Computed values

With RPBE//rev-vdW-DF2, we obtain for the reaction N(CH3)2* + NH3* → HN(CH3)2* + NH2* on N-terminated ε-TaN(10-11) (remark: not checked against measurements) a reaction energy E_rxn, non-interacting separate adsorbates of -0.29 eV.

With r2SCAN+rVV10, we obtain for a 5-atom Bi cluster on bare monoclinic HfO2(-111) (lowest form found, unreacted with the surface) (remark: this method missed its lab check) a binding energy per atom relative to isolated adatoms (positive = bound) of 1.21 eV, a detachment energy of one atom to an isolated adatom of 0.77 eV, a mean adsorption energy per atom relative to free atoms (positive = exothermic) of 2.17 eV and a fragmentation energy, N → 3 + 2 atoms, both fragments adsorbed of 0.90 eV.

With LAK on r2SCAN geometries, we obtain for an O atom (bonded to 2 In and 1 Ga; 3.70 Å from the defect) at an O vacancy (charge 0; the missing O was bonded to 2 In and 1 Ga; nearest metals In at 1.9 Å, In at 2.0 Å, Ga at 2.9 Å, Zn at 3.9 Å and Zn at 4.0 Å) in low-density amorphous structure of InGaZnO4 at 5.53 grams per cubic centimetre (remark: such values missed their lab check; a learned potential made the glass) a nuclear quadrupole coupling constant C_Q of ¹⁷O of 4.71 MHz.

Calculations on InTaS2 (#187) (r2SCAN-optimized geometry) with LAK + Boltzmann transport with a constant mean free path (remark: the same calculation in r2SCAN missed its lab check; so anisotropic that a polycrystal's value can lie far from the mean) yield a 1/(e·abs(mean RH)) at 295 K of 1.58 ×10²² cm⁻³ and a carrier Hall mobility normalised to a mean free path of 1 nm at 295 K of 1.90 cm²/(V s).

With DFT (r2SCAN), we obtain for an O atom (bonded to 2 In and 2 Zn; 2.97 Å from the defect) at interstitial H (charge +1; as a hydroxyl; nearest metals Zn at 2.4 Å, Zn at 2.5 Å, Zn at 2.6 Å, In at 2.8 Å and In at 3.6 Å) in In-Ga-Zn oxide (amorphous, 4:2:3 metal atomic ratio) (remark: not checked against measurements; a learned potential made the glass; includes a lasting rearrangement of the glass; without the cell's charged background, about 0.2 eV higher per unit of positive charge; with the core hole its sign may differ) a ΔEB(O 1s, initial state) with respect to the pristine-film O average of 0.28 eV and an initial-state oxygen 1s core-electron binding energy minus that of the same atom without the defect of -0.08 eV.

Calculations on the gas-phase dissociative ionization e⁻ + TiCpCl → TiCp⁺ + Cl + 2 e⁻ with ωB97M-V//ωB97X-D3(BJ) (remark: not checked against measurements) yield a reaction threshold energy from thermochemistry at 0 K of 10.95 eV.

With ωB97X-D3(BJ), we obtain for gaseous PtCl(CO)2⁺ (singlet, cation of: dicarbonylchloroplatinum) a distance between the platinum and chlorine atoms of 2.186 Å, a shortest central atom–ligand distance d(Pt–C) of 1.851 Å, a largest Pt–C separation between centre and ligand of 1.968 Å, an angle between two Pt–C bonds of 92 °, a narrowest C–Pt–Cl angle of 98 ° and a θ_max(C–Pt–Cl) of 170 °.

Calculations on interstitial O in alpha-quartz SiO2 (P3221) (in its lowest form at each charge) with DD-r2SCAN (remark: not checked against measurements) yield a relaxation volume at charge -1, Fermi level at the top of the valence band of 9.3 Å³ and an Ω_rel for q = -1 with EF at the conduction-band minimum of -11.4 Å³.

With r2SCAN + spin-orbit coupling, we obtain for YTe3 (#63) (structure optimized with r2SCAN, axes chosen so that b > c > a) (remark: without dispersion, so weakly bound layers or chains may lie too far apart) a (ρ₀λ)_a, constant mean free path of 14.4 ×10⁻¹⁶ Ω m², a product of bulk resistivity and electron mean free path for current along b, with constant mean free path of 5430 ×10⁻¹⁶ Ω m², a ρ₀λ product along c (constant mean free path approximation) of 14.4 ×10⁻¹⁶ Ω m² and a ρ·λ (constant-MFP model, with ρ taken as 3/Tr σ) of 21.5 ×10⁻¹⁶ Ω m².

Calculations on the Al impurity in a Σ3 [1-10](112) symmetric tilt boundary of FCC Ir (occupying Ir lattice sites, 5.52 solutes per nm²) with LAK + Landauer transport (remark: the same calculation in r2SCAN missed its lab check on pure metals' clean boundaries; may not be converged) yield an additional specific resistance due to the solute of 0.206 fΩ m², an AR of 0.809 fΩ m², an average probability of electron reflection of 61.4 % and a ballistic Landauer conductance per unit area of 0.7591 ×10¹⁵ S/m².

Calculations on Li2Pt (P6/mmm) with hybrid DFT (HSE06) (remark: not checked against measurements; the lattice has imaginary phonons at 295 K in one or more functionals) yield a G/A (ballistic) across (0001) of 0.861 ×10¹⁵ S/m², a G/A (ballistic) across (10-10) of 0.336 ×10¹⁵ S/m², a G/A (ballistic) across (11-20) of 0.326 ×10¹⁵ S/m², a G/A (ballistic) across (10-11) of 0.722 ×10¹⁵ S/m² and a ⟨G/A⟩ in the ballistic limit, averaged over all plane normals of 0.563 ×10¹⁵ S/m².

With hybrid DFT (HSE06), we obtain for substitutional fluorine (F_C) in C (#227) (charge 0, spin 3/2, about C3v symmetry, nucleus: C with 3 C at 1.47 to 1.48 Å, with the most spin, mean of 3 alike) (remark: a state with opposed spins is lower; not HSE06's ground state) a ¹³C hyperfine tensor eigenvalue with the smallest absolute value of 26.0 MHz, a principal ¹³C hyperfine coupling constant of intermediate magnitude of 26.3 MHz, a ¹³C hyperfine principal value Azz (largest in magnitude) of 110 MHz and a core contribution to A_iso(¹³C) of -32.9 MHz.